{"compound": "Co7Ti4Ge6", "space_group": "Im-3m, #229", "system": "+2.25% shear strain between [110] and [001]", "method": "PBEsol", "average nearest-neighbour interatomic distance [Å]": 2.422, "shortest Ti–X distance (X in the first shell) [Å]": 2.650, "distance from Ti to its farthest first-shell neighbor [Å]": 2.743}
{"compound": "NbW2Si6", "space_group": "Fmmm", "system": "+2% uniaxial strain along [001], other dimensions held", "method": "PBEsol", "average nearest-neighbour interatomic distance [Å]": 2.628, "shortest W–X distance (X in the first shell) [Å]": 2.629, "distance from W to its farthest first-shell neighbor [Å]": 2.682}
{"compound": "MgGeN2", "space_group": "P3m1, #156", "system": "+4.5% shear strain between [1-100] and [0001]", "method": "PBEsol", "average nearest-neighbour interatomic distance [Å]": 1.872, "shortest Mg–X distance (X in the first shell) [Å]": 1.981, "distance from Mg to its farthest first-shell neighbor [Å]": 2.150}
{"compound": "HfSSe", "system": "sheet", "method": "PBEsol", "average nearest-neighbour interatomic distance [Å]": 2.568, "out-of-plane distance between the outermost atoms [Å]": 3.011, "lattice parameter a [Å]": 3.647, "average distance from the Hf site to its 6 nearest neighbors [Å]": 2.591}
{"compound": "GeSb2Se4", "system": "sheet, -1% uniaxial strain in its plane, at right angles to a shortest lattice vector", "method": "rev-vdW-DF2", "average nearest-neighbour interatomic distance [Å]": 2.774, "out-of-plane distance between the outermost atoms [Å]": 10.56, "shortest Sb–X distance (X in the first shell) [Å]": 2.786, "distance from Sb to its farthest first-shell neighbor [Å]": 2.998, "in-plane strain perpendicular to the loading direction [%]": 0.306}
{"compound": "ordered Cd0.5Zn0.5Se", "space_group": "R3m, #160", "system": "+3% biaxial strain in the (0001) plane, other dimensions held", "method": "PBEsol", "average nearest-neighbour interatomic distance [Å]": 2.531, "shortest Zn–X distance (X in the first shell) [Å]": 2.461, "distance from Zn to its farthest first-shell neighbor [Å]": 2.560}
{"compound": "ZnSe", "system": "+2% biaxial strain in the (001) plane, other dimensions held", "method": "PBEsol", "average nearest-neighbour interatomic distance [Å]": 2.474, "shortest Zn–X distance (X in the first shell) [Å]": 2.474, "distance from Zn to its farthest first-shell neighbor [Å]": 2.474}
{"compound": "NiPd3Co2Fe2", "space_group": "P2/m, #10", "system": "+1.6% biaxial strain in the (001) plane, other dimensions held", "method": "PBE", "average nearest-neighbour interatomic distance [Å]": 2.596, "shortest Co–X distance (X in the first shell) [Å]": 2.559, "distance from Co to its farthest first-shell neighbor [Å]": 2.729}
{"compound": "TaAlO4", "space_group": "Cmc21, #36", "system": "on the lattice of ScTaO4", "method": "PBE", "average nearest-neighbour interatomic distance [Å]": 1.859}
{"compound": "ordered Ge0.5Si0.5O2", "space_group": "I41/amd, #141", "system": "on the lattice of HfSiO4", "method": "PBEsol", "average nearest-neighbour interatomic distance [Å]": 1.736, "average distance from the Ge site to its 8 nearest neighbors [Å]": 2.153}
{"compound": "hcp La", "space_group": "P63/mmc, #194", "system": "+2.4% uniaxial strain along [11-20]", "method": "PBEsol", "remark": "doubtful: the k-mesh, or the interpolation on it, may be too coarse", "average nearest-neighbour interatomic distance [Å]": 3.629, "shortest La–X distance (X in the first shell) [Å]": 3.629, "distance from La to its farthest first-shell neighbor [Å]": 3.746}
{"compound": "delta-Ni3Nb", "system": "+1.5% biaxial strain in the (001) plane, other dimensions held", "method": "PBEsol", "average nearest-neighbour interatomic distance [Å]": 2.516, "shortest Ni–X distance (X in the first shell) [Å]": 2.503, "distance from Ni to its farthest first-shell neighbor [Å]": 2.670}
{"compound": "ZrHf3O8", "space_group": "P-4m2", "system": "on the lattice of ZrTi3O8", "method": "PBE", "average nearest-neighbour interatomic distance [Å]": 1.973, "average distance from the Hf site to its 6 nearest neighbors [Å]": 2.002}
{"compound": "laitakarite (Bi4Se3)", "system": "+3% biaxial strain in the (11-20) plane, other dimensions held", "method": "PBE+D3(BJ)", "average nearest-neighbour interatomic distance [Å]": 2.980, "shortest Se–X distance (X in the first shell) [Å]": 2.914, "distance from Se to its farthest first-shell neighbor [Å]": 3.130}
{"compound": "Nb2TaC3", "space_group": "I4/mmm, #139", "system": "on the lattice of TaNb2N3", "method": "PBE", "average nearest-neighbour interatomic distance [Å]": 2.199, "average distance from the C site to its 6 nearest neighbors [Å]": 2.211}
{"compound": "AlS", "system": "sheet", "method": "r2SCAN", "average nearest-neighbour interatomic distance [Å]": 2.309, "out-of-plane distance between the outermost atoms [Å]": 2.914, "lattice parameter a [Å]": 3.594, "unit-cell parameter b [Å]": 9.833, "average distance from the S site to its 3 nearest neighbors [Å]": 2.320}
{"compound": "SnO", "system": "sheet, -2% biaxial strain in its plane", "method": "PBE", "average nearest-neighbour interatomic distance [Å]": 2.236, "out-of-plane distance between the outermost atoms [Å]": 2.405, "shortest O–X distance (X in the first shell) [Å]": 2.236, "distance from O to its farthest first-shell neighbor [Å]": 2.236}
{"compound": "SnCs2Br6", "space_group": "Fm-3m, #225", "system": "on the lattice of Cs2SnCl6", "method": "r2SCAN", "average nearest-neighbour interatomic distance [Å]": 2.851, "mean radius of the first coordination shell around the bromine site [Å]": 2.607}
{"compound": "LaLuTe6", "system": "sheet, +2.4% biaxial strain in its plane", "method": "PBEsol", "average nearest-neighbour interatomic distance [Å]": 3.145, "out-of-plane distance between the outermost atoms [Å]": 8.997, "shortest Te–X distance (X in the first shell) [Å]": 3.103, "distance from Te to its farthest first-shell neighbor [Å]": 3.357}
{"compound": "ordered TiS1.75Se0.25", "space_group": "Pm, #6", "system": "on the lattice of Sn4S7Se", "method": "PBE+D3(BJ)", "average nearest-neighbour interatomic distance [Å]": 2.406, "average distance from the Ti site to its 6 nearest neighbors [Å]": 2.509}
{"compound": "ordered YIn0.5Ga0.5O3", "space_group": "P-6m2, #187", "system": "on the lattice of Sc2InGaO6", "method": "PBEsol", "average nearest-neighbour interatomic distance [Å]": 2.002, "average distance from the Y site to its 6 nearest neighbors [Å]": 2.205}
{"compound": "Pt3SSe5", "system": "sheet", "method": "PBE", "average nearest-neighbour interatomic distance [Å]": 2.480, "out-of-plane distance between the outermost atoms [Å]": 2.646, "lattice parameter a [Å]": 6.437, "average distance from the Pt site to its 6 nearest neighbors [Å]": 2.508}
{"compound": "Ta3SnSe8", "system": "sheet", "method": "PBEsol", "average nearest-neighbour interatomic distance [Å]": 2.598, "out-of-plane distance between the outermost atoms [Å]": 3.122, "lattice parameter a [Å]": 7.329, "average distance from the Ta site to its 6 nearest neighbors [Å]": 2.594}
{"compound": "AlPtRhFe", "space_group": "Pmmm, #47", "system": "+3% uniaxial strain along [010], other dimensions held", "method": "PBEsol", "average nearest-neighbour interatomic distance [Å]": 2.618, "shortest Pt–X distance (X in the first shell) [Å]": 2.618, "distance from Pt to its farthest first-shell neighbor [Å]": 2.868}
{"compound": "TiTaS2Se2", "space_group": "C2/m, #12", "system": "+1.5% biaxial strain in the (100) plane, other dimensions held", "method": "PBE+D3(BJ)", "average nearest-neighbour interatomic distance [Å]": 2.489, "shortest Ta–X distance (X in the first shell) [Å]": 2.473, "distance from Ta to its farthest first-shell neighbor [Å]": 2.583}
{"compound": "SnTaSe4", "system": "sheet, +1.2% biaxial strain in its plane", "method": "PBEsol", "average nearest-neighbour interatomic distance [Å]": 2.627, "out-of-plane distance between the outermost atoms [Å]": 3.400, "shortest Ta–X distance (X in the first shell) [Å]": 2.576, "distance from Ta to its farthest first-shell neighbor [Å]": 2.622}
{"compound": "3R-NbS2", "space_group": "R3m, #160", "system": "+1.5% shear strain between [0001] and [11-20]", "method": "PBE+D3(BJ)", "average nearest-neighbour interatomic distance [Å]": 2.463, "shortest Nb–X distance (X in the first shell) [Å]": 2.461, "distance from Nb to its farthest first-shell neighbor [Å]": 2.470}
{"compound": "NaLiBi2O6", "space_group": "R3", "system": "on the lattice of NaLiNb2O6", "method": "PBE", "average nearest-neighbour interatomic distance [Å]": 2.069, "mean radius of the first coordination shell around the bismuth site [Å]": 2.091}
{"compound": "AlIn2AsSb2", "space_group": "Pm, #6", "system": "+1% biaxial strain in the (010) plane, other dimensions held", "method": "PBE", "average nearest-neighbour interatomic distance [Å]": 2.687, "shortest Al–X distance (X in the first shell) [Å]": 2.612, "distance from Al to its farthest first-shell neighbor [Å]": 2.749}
{"compound": "NiPtSi2", "space_group": "Pmn21, #31", "system": "+1.12% shear strain between [010] and [100]", "method": "PBE", "average nearest-neighbour interatomic distance [Å]": 2.365, "shortest Pt–X distance (X in the first shell) [Å]": 2.362, "distance from Pt to its farthest first-shell neighbor [Å]": 2.836}
{"compound": "Zr3Si2", "space_group": "P4/mbm", "system": "on the lattice of La3Si2", "method": "r2SCAN", "average nearest-neighbour interatomic distance [Å]": 2.959, "mean radius of the first coordination shell around the zirconium site [Å]": 3.215}
{"compound": "NbLi4O4", "space_group": "I4/m, #87", "system": "+1.5% uniaxial strain along [100], other dimensions held", "method": "PBE", "average nearest-neighbour interatomic distance [Å]": 1.955, "shortest O–X distance (X in the first shell) [Å]": 1.953, "distance from O to its farthest first-shell neighbor [Å]": 2.085}